compound	system	method	remark	activation barrier (from the adsorbed state) [eV]
F-terminated amorphous HfO2 (6.7 F nm⁻²)	reaction F* + HfCl4 → Cl* + HfFCl3, 1.19 nm² supercell	r²SCAN+rVV10	this method missed its lab check on barriers; includes a rearrangement of the surface; one patch of a glass that a learned potential made; the saddle may be that of another motion; the slab has a lower form	0.81